Simulation summary

Mo substituting for In (site 2 of 2) in ε-InSe (space group P-6m2) (1 in 16) was studied in PBEsol+SOC, where its net μ_spin per cell equals 1.057 Bohr magnetons, its largest single-site spin moment (m_max) equals 0.889 Bohr magnetons and its magnitude of the largest atomic orbital magnetic moment equals 0.017 Bohr magnetons.